With LDA, we obtain for rhombohedral gallium cadmium indium oxide (GaCdInO₄) (space group R3m, rhombohedral) (at 7.5 GPa) a theoretical band gap of 0.72 eV.